First-principles data

According to DFT (r2SCAN), Cu2HgGeS2Te2 in Fmm2, no. 42 has a bulk modulus B of 58 GPa.

At the MACE-MPA-0 (machine-learned potential) level, Li8Be4Sn3Ge in P-43m, no. 215 shows a bulk modulus B of 49 GPa.

According to PBEsol+D3, LiCuGa2Se4 in I-42m has a bulk modulus B of 56 GPa.

According to MACE-MPA-0 (machine-learned potential), SrPtGa3 in Cmcm has a bulk modulus B of 51 GPa.

At the DFT (PBEsol) level, Rb4KF5 in I4/mmm, no. 139 shows a bulk modulus B of 29 GPa.

At the SevenNet-l3i5 (machine-learned potential) level, CuAl11 in C2/m shows a bulk modulus B of 74 GPa.

According to PET-OMat-S+D3(BJ) (machine-learned potential), Ga4AsP2Bi in P-42m has a bulk modulus B of 62 GPa.

According to PET-MAD-S 1.6 (machine-learned potential), CsRbBr2F12 in R-3m, no. 166 has a bulk modulus B of 17 GPa.